Formula & Case & Theory & Remark & Result \\
\hline
diffusion of the interstitial B along the (112)[1-10] symmetric tilt grain boundary in C11b WSi2 & - & r2SCAN & not checked against measurements & segregation energy from the same defect in bulk WSi2 (negative if bound) -1.86 eV \\
clean (110) surface of GaAs & surface Ga atom (bonded to 3 As, and to Cl of the adsorbate; 0.3 Å below the adsorbate-free surface's top heavy atom) beside reacted Si2Cl6 (split into Cl5Si2 (on As) and Cl (on Ga)), at a coverage of 0.74/nm² & HSE06 ΔSCF on r2SCAN+rVV10 geometries & its lab check passed, but had no case like this; other products may be lower & core-level Ga 2p3/2 binding-energy shift (relative to the substrate's own line) 0.17 eV \\
hexagonal La$_2$O$_3$ & $\mathrm{Cr_{La}}$, charge -1, spin 2, about C1 symmetry, nucleus: La with 7 O at 2.34 to 2.77 Å, 4.03 Å from the atom with the most spin & HSE06 & - & net spin on the atom (in its Voronoi cell) 0.004 electrons; net d spin on the atom (in its PAW sphere) 0.003 electrons; net f spin on the atom (in its PAW sphere) 0.001 electrons \\
gaseous TeOF4 & name: tetrafluorooxotellurium & binary-encounter-Bethe (BEB) theory on G0W0 levels//ωB97X-D3(BJ) & not checked against measurements & electron-impact ionization rate coefficient (Maxwellian electrons, kT = 2 eV) 3e-17 m³/s; electron-impact ionization rate coefficient (Maxwellian electrons, kT = 3 eV) 4.6e-16 m³/s; electron-impact ionization rate coefficient (Maxwellian electrons, kT = 5 eV) 5e-15 m³/s; electron-impact ionization rate coefficient (Maxwellian electrons, kT = 10 eV) 3.9e-14 m³/s \\